First-principles data

SnGeSeS (space group R3m, rhombohedral); r2SCAN+rVV10; density 5.05 g/cm³; energy above competing phases 57 meV/atom; cohesive energy 3.66 eV/atom
Rb2AuAl5Sb6 (space group P-4m2); DFT (r2SCAN); density 4.56 g/cm³; energy above competing phases 126 meV/atom; cohesive energy 3.00 eV/atom; states at Fermi level 0.15 per eV per atom
Na2ZnSnSe4 (space group I-42m); DFT (r2SCAN); density 4.66 g/cm³; energy above competing phases 39 meV/atom; cohesive energy 3.00 eV/atom
AlScF6 (space group R-3, rhombohedral); DFT (r2SCAN); density 2.97 g/cm³; energy above competing phases -5 meV/atom; cohesive energy 5.68 eV/atom
Hf4Si3AsTe4 (space group Pmm2); DFT (r2SCAN); density 8.18 g/cm³; energy above competing phases 15 meV/atom; cohesive energy 5.11 eV/atom; states at Fermi level 0.18 per eV per atom
InS (space group Immm, orthorhombic); DFT (r2SCAN); density 4.59 g/cm³; energy above competing phases 11 meV/atom; cohesive energy 3.37 eV/atom [experimental value: InS (Pnnm): density 5.18 g/cm³]
Sn2WS2 (space group P-6m2); vdW-DF-cx; density 7.23 g/cm³; energy above competing phases 98 meV/atom; states at Fermi level 0.29 per eV per atom
AlSc3O (space group Pm-3m, cubic); DFT (r2SCAN); density 3.52 g/cm³; energy above competing phases -39 meV/atom; states at Fermi level 0.64 per eV per atom
PdRh3Ac2Ge4 (space group P-4m2, tetragonal); DFT (r2SCAN); density 9.63 g/cm³; energy above competing phases 32 meV/atom; cohesive energy 5.15 eV/atom; states at Fermi level 0.74 per eV per atom
HXeBO (space group R3m, rhombohedral); r2SCAN+rVV10; density 2.74 g/cm³; energy above competing phases 1498 meV/atom; cohesive energy 2.49 eV/atom
Al3BC (space group Pnma, orthorhombic); DFT (r2SCAN); density 2.86 g/cm³; energy above competing phases -75 meV/atom; cohesive energy 5.11 eV/atom
Cd2Te3I2Br2 (space group P21/m); r2SCAN+D4; density 5.51 g/cm³; energy above competing phases 42 meV/atom
ZnCd3Ge2Si2As8 (space group P-4, tetragonal); r2SCAN+rVV10; density 5.28 g/cm³; energy above competing phases 9 meV/atom; cohesive energy 3.17 eV/atom
SrO2 (space group Pa-3, cubic); r2SCAN+rVV10; density 4.22 g/cm³; energy above competing phases 123 meV/atom; cohesive energy 4.59 eV/atom [experimental value: SrO2 (tetragonal, I4/mmm): density 4.78 g/cm³ (298 K)]
Ca3Ga2Si3O12 (space group Ia-3d); DFT (r2SCAN); density 4.14 g/cm³; energy above competing phases -17 meV/atom; cohesive energy 6.00 eV/atom
Ba2YAlO5 (space group P21/m); DFT (r2SCAN); density 5.40 g/cm³; energy above competing phases -6 meV/atom; cohesive energy 6.23 eV/atom
GeNS (space group Pbcn, orthorhombic); DFT (r2SCAN); density 3.94 g/cm³; energy above competing phases 176 meV/atom; cohesive energy 3.96 eV/atom
Sb2S5 (space group Ama2, orthorhombic); r2SCAN+rVV10; density 3.60 g/cm³; energy above competing phases 60 meV/atom; cohesive energy 3.16 eV/atom [experimental value: Sb2S5 (amorphous): density 4.12 g/cm³]
CdBa2As2 (space group Pm, monoclinic); DFT (r2SCAN); density 5.52 g/cm³; energy above competing phases 45 meV/atom; cohesive energy 3.29 eV/atom
SrTl2Te2 (space group P-3m1, trigonal); rev-vdW-DF2; density 6.56 g/cm³; energy above competing phases 44 meV/atom
Sr2GeI2 (space group P21/m); r2SCAN+rVV10; density 4.60 g/cm³; energy above competing phases 3 meV/atom; cohesive energy 3.63 eV/atom
CaAl3 (space group P63/mmc); DFT (r2SCAN); density 2.48 g/cm³; energy above competing phases 11 meV/atom; cohesive energy 3.48 eV/atom; states at Fermi level 0.40 per eV per atom
AgLiSe (space group R-3m, rhombohedral); r2SCAN+D4; density 5.32 g/cm³; energy above competing phases 49 meV/atom; states at Fermi level 0.00 per eV per atom
VCu2NaS4 (space group P-42m, tetragonal); DFT (r2SCAN); density 2.77 g/cm³; energy above competing phases 16 meV/atom; cohesive energy 4.05 eV/atom
Nb6InSn (space group Pm-3); DFT (r2SCAN); density 8.79 g/cm³; energy above competing phases 20 meV/atom; cohesive energy 5.67 eV/atom; states at Fermi level 1.49 per eV per atom
AgY (space group Cmcm, orthorhombic); DFT (r2SCAN); density 6.63 g/cm³; energy above competing phases 25 meV/atom; cohesive energy 3.79 eV/atom; states at Fermi level 0.88 per eV per atom
Sr4HgSi (space group P21/m); DFT (r2SCAN); density 4.49 g/cm³; energy above competing phases 27 meV/atom; cohesive energy 2.46 eV/atom; states at Fermi level 0.47 per eV per atom
Nb4C2NCl2 (space group P-3m1, trigonal); vdW-DF3-opt2; density 6.44 g/cm³; energy above competing phases 56 meV/atom; states at Fermi level 0.37 per eV per atom
RuKO3 (space group P63/mmc, hexagonal); DFT (r2SCAN); density 4.97 g/cm³; energy above competing phases 16 meV/atom; cohesive energy 4.55 eV/atom
Pd7Ga2O10 (space group P2/m); DFT (r2SCAN); density 7.62 g/cm³; energy above competing phases 36 meV/atom; cohesive energy 4.23 eV/atom; states at Fermi level 0.14 per eV per atom
CeBaAs2 (space group Fd-3m, cubic); r2SCAN+rVV10; density 5.78 g/cm³; energy above competing phases 32 meV/atom; cohesive energy 4.65 eV/atom
Rb2HgZn2GeTe6 (space group C2/c); r2SCAN+rVV10; density 5.30 g/cm³; energy above competing phases 20 meV/atom; cohesive energy 2.66 eV/atom